DFT results

compound  symmetry  system  method  remark  electron affinity [eV]  lab value
GeSi2N4  P2_1/m  (1 0 0) face, 13.5 Å thick film  GGA-PBE  -  5.85  -
CaF2 (calcium difluoride)  Pnma  (0 1 0) face, 7.1 Å thick film  LDA  -  0.94  -
rocksalt calcia  -  (1 1 0) face, 10.2 Å thick film  r²SCAN  -  1.09  CaO (Fm-3m): electron affinity 0.8 eV (approximate)
BiSb3SeTe5  Cm  (010) surface, 4.3 Å film  HSE06@PBE  -  3.31  -
B6C3Se2S  -  sheet  PBE0@PBE  doubtful  2.91  -
InBP2  R3m  (11-20) face, 3.7 Å thick film  GGA-PBE  -  4.19  -
In3Ga3Se5Te  Cm  two-dimensional crystal, 2-layer stack  r2SCAN+rVV10  doubtful  3.96  -
Ga2Se3 (digallium triselenide)  -  film with its surfaces parallel to the (010) planes, roughly 12 Å in thickness, outermost Se sites occupied by S  GGA-PBEsol  -  4.30  -